DFT results

compound & space group & system & functional & remark & work function φ [eV] & experiment \\
\hline
intermetallic TiAgZnIn & P4mm, tetragonal & (110) surface, d_slab = 6.3 Å & r2SCAN & - & 4.2 & - \\
intermetallic PtPd3 & P-6m2, hexagonal & (11-20) surface, d_slab = 6.8 Å & r²SCAN+D3(BJ)+SOC & - & 4.8 & - \\
SnB2O3F2 & P31m, trigonal & two-dimensional structure, 5 layers thick & r²SCAN+rVV10 & doubtful & 10.1 & - \\
intermetallic BaCa & P4/nmm, tetragonal & (100) surface, d_slab = 11.7 Å & r2SCAN & - & 2.5 & - \\
Sb4STe5 & - & neutral vacant antimony site (Va(Sb)) (site 3 of 4) in a sheet, supercell size: 20 atoms & TASK & doubtful & 5.3 & - \\
intermetallic TiBi4 & C2/c, monoclinic & (001) surface, d_slab = 9.0 Å & r2SCAN & - & 4.2 & - \\
intermetallic Ta2NbRu & Fm-3m, cubic & (110) surface, d_slab = 11.3 Å & HSE06 & - & 4.5 & - \\
Mg3Y3AuCu2 & P-62m & (10-10) surface, 12.8 Å film & v2-sregTM & - & 3.2 & - \\
intermetallic Fe3Ni & R-3m, rhombohedral & (0001) surface, d_slab = 4.8 Å & HISS & - & 4.0 & - \\
intermetallic Zr2AuAl2 & P4/mbm, tetragonal & (100) surface, d_slab = 9.8 Å & r²SCAN+SOC & - & 3.8 & - \\
intermetallic Ru2CoNi & P-6m2, hexagonal & (11-20) surface, d_slab = 5.2 Å & PBEsol & - & 4.5 & - \\
intermetallic Ti5AlPb2 & I4/mcm, tetragonal & (101) surface, d_slab = 6.9 Å & HSE06 & - & 3.7 & - \\
intermetallic Au2Cu & P-62m, hexagonal & (10-10) surface, d_slab = 13.0 Å & PBEsol & - & 5.1 & - \\
TiAsS4 & P2/m, monoclinic & two-dimensional structure, 1-layer & LDA & - & 6.3 & - \\
intermetallic ZrCoGa & P-62m, hexagonal & (10-10) surface, d_slab = 7.9 Å & r2SCAN & - & 4.1 & - \\
intermetallic VAu3 & P4/nmm, tetragonal & (101) surface, d_slab = 9.1 Å & LDA & - & 5.2 & - \\
hafnium zirconium niobium nitride (HfZr3NbN5) & I4mm, tetragonal & (110) surface, d_slab = 4.5 Å & HSE06 & - & 2.5 & - \\
Ni7Cu2 & P-31m & (11-20) surface, 4.3 Å film & PBEsol & - & 4.9 & - \\
Mg5Ni & P4/mmm & (110) surface, 4.4 Å film & HSE06 & - & 3.4 & - \\
Au3Sn2 & Fdd2 & (010) surface, 7.0 Å film & LDA & - & 4.6 & - \\
indium gallium telluride (InGaTe2) & - & neutral tellurium-on-gallium antisite (Te(Ga)) in a sheet, supercell size: 36 atoms & r²SCAN+D3(BJ) & doubtful & 4.7 & - \\
intermetallic FeCoNi2 & P-3m1, trigonal & (11-20) surface, d_slab = 6.2 Å & optB88-vdW & - & 4.2 & - \\
Ti2Pd & - & (101) film, about 12 Å thick & HISS & - & 3.2 & - \\
intermetallic PdAu6In2 & C2/m, monoclinic & (010) surface, d_slab = 4.1 Å & HSE06 & doubtful: the cells may differ in a second way, such as a distortion that only some of them made, so their differences needn't come from the stated change & 4.4 & - \\
intermetallic Co3PdNi6 & P2_1/m, monoclinic & (010) surface, d_slab = 3.5 Å & r2SCAN & - & 4.8 & - \\
nickel cobalt germanide (NiCo2Ge2) & P-6m2, hexagonal & (11-20) surface, d_slab = 5.8 Å & r2SCAN & not the ground state & 4.9 & - \\
intermetallic Hf3Co2Zn3 & P-62m, hexagonal & (10-10) surface, d_slab = 5.8 Å & r2SCAN & - & 3.8 & - \\
intermetallic InGa4Bi & P6/mmm, hexagonal & (11-20) surface, d_slab = 11.8 Å & r2SCAN & - & 4.2 & - \\
intermetallic LaPt & - & (110) thin film, approximately 13 Å thick & PBEsol+SOC & - & 3.3 & - \\
yttrium hafnium phosphide (Y2HfP3) & I4/mmm, tetragonal & (110) surface, d_slab = 13.6 Å & rMS-RPBEl & - & 3.2 & - \\
magnesium lanthanum nitride (MgLa2N2) & I4/mmm, tetragonal & (110) surface, d_slab = 10.6 Å & PBEsol & - & 2.4 & - \\
Co & P6/mmm, hexagonal & (0001) surface, d_slab = 6.4 Å & HSE06 & doubtful: the run may have ended in a false, metastable or unconverged electronic or spin state & 4.8 & Co (P63/mmc): work function = 5.2 eV (single crystal, (0001) face, angle-resolved photoemission) \\